## PtSSe (No. 12)
r2SCAN+rVV10 results
mean atomic volume: 21.4 Å³ per atom

## Zr2S (No. 194)
r2SCAN results
mean atomic volume: 20.4 Å³ per atom

## TaRu3AlZn (I4/mmm)
LDA results
mean atomic volume: 13.8 Å³ per atom

## TaVMoRu (P4mm)
MACE-MPA-0 (machine-learned potential) results
mean atomic volume: 15.3 Å³ per atom

## BaCdCu2P2 (No. 164)
r2SCAN+SOC results
mean atomic volume: 19.4 Å³ per atom

## CoAu2CuSn2 (No. 71), [100] axis strained uniaxially by -0.75%
HSE06 results
remark: not the ground state; doubtful
mean atomic volume: 18.3 Å³ per atom

## Y3PdLi2 (No. 123)
PBEsol results
mean atomic volume: 23.3 Å³ per atom

## Sc2PBi (No. 194), pressurized to 0.5 GPa
r2SCAN+SOC results
mean atomic volume: 22.4 Å³ per atom